r2SCAN+rVV10 run on YF₃(010), top Y atom (originally bonded to 8 F) carrying 3 Me2amd (the surface has 3 F fewer; Me2amd = N,N'-dimethylacetamidinate), 1.66 nm² surface cell (remark: a state may be metastable) finished: Bader charge of the Y atom = 2.24 e, total Bader charge of the ligands = -2.03 e, outward displacement of the Y atom = 2.08 Å, length of the Y atom's shortest bond to the surface = 2.20 Å, number of the Y atom's remaining bonds to the surface = 1